QSGW with the vertex run on defect chalcopyrite ZnGa₂S₄ finished: vertex-corrected QSGW band gap = 4.29 eV, smallest direct gap in vertex-corrected quasiparticle self-consistent GW = 4.29 eV
Ziman's formula (on r²SCAN's electron-phonon coupling, with PBEsol's spin-orbit correction) run on cubic Ta₃Zn (space group Fm-3m) finished: d ln ρe-ph/dT at T = 300 K (r2SCAN, SOC-corrected where applicable) = 0.351 % per K
r2SCAN run on rhombohedral Li₅CuAl₂ (space group R3m) finished: incompressibility = 38 GPa
r2SCAN run on orthorhombic SrLa₄Ni₆In₁₁ (space group Cmmm) finished: formation energy from the elements = -0.49 eV per atom
HSE06 run on AgCoF6 (space group P-1) finished: theoretical lowest direct bandgap = 2.33 eV
r²SCAN+U run on orthorhombic BaNiF₄ (space group Cmc2₁) finished: MFP above which phonons contribute half of κL at 300 K from the Boltzmann transport equation with r²SCAN+U = 18.2 nm, four-phonon contribution to the total scattering rate of heat-carrying phonons at 300 K (BTE, r2SCAN+U) = 16.8 %
r2SCAN run on orthorhombic Ni₄Sn (space group Imma) finished: average volume per atom = 12.3 Å³ per atom
r2SCAN run on orthorhombic ZnAlAsS (space group Pmm2) finished: theoretical band gap Eg = 1.24 eV
HSE06 run on MgZnS2 (space group Pna21), temperature: 300 finished: maximum directional lattice thermal conductivity κ_lat at T = 300 K (BTE with HSE06 force constants) = 13.42 W/m·K, direction-averaged LTC in the isotopically pure limit at 300 K (phonon BTE at the HSE06 level) = 13.32 W/m·K, four-phonon scattering rate normalized to the total rate for heat-carrying phonons at 300 K (BTE at the HSE06 level) = 8.3 %, phonon MFP at 50% of cumulative κL at 300 K from the HSE06 Boltzmann transport equation = 172.2 nm, 300 K lattice thermal conductivity (LTC) along a from the Peierls–Boltzmann equation using HSE06 = 12.33 W/m·K, lattice thermal conductivity along the b axis at 300 K from the Boltzmann transport equation with HSE06 = 12.88 W/m·K
r2SCAN run on MgTiPt2 (space group Fm-3m) finished: magnetic moment = 0.00 μ_B/atom
r²SCAN+rVV10 run on γ-Nb₄N₃ finished: formation energy from the elements = -1.20 eV per atom
r²SCAN, without spin-orbit coupling, over all directions run on orthorhombic CaSc₂O₄ (space group Cmce) finished: average electron effective mass = 0.67 m_e
Boltzmann equation in r²SCAN+U run on double perovskite La₂MgMnO₆, temperature: 300, grain: 20 finished: mean phonon Γ/ω at 300 K (r2SCAN+U BTE) = 2.39 %, wave-like tunneling fraction of the lattice thermal conductivity at 300 K from the Boltzmann transport equation with r2SCAN+U = 11.82 %
r²SCANh run on tetragonal ordered Mg₀.₈₇₅Cd₀.₀₆₂₅Zn₀.₀₆₂₅O (space group P4/mmm) finished: theoretical band gap Eg = 4.55 eV
r2SCAN run on Ho3Cu2Ga4 (space group P3m1) finished: formation energy from the elements = -0.62 eV per atom
r2SCAN run on trigonal MgAl₂Si₂ (space group P-3m1) finished: attenuation length at a wavelength of 30.4 nm from time-dependent DFT = 487.1 nm, attenuation length at a wavelength of 58.4 nm from time-dependent DFT = 193.2 nm, R(30.4 nm) from TDDFT = 0.09 %, R(58.4 nm) from TDDFT = 2.8 %, α⁻¹(30.4 nm)/α⁻¹(58.4 nm) = 2.5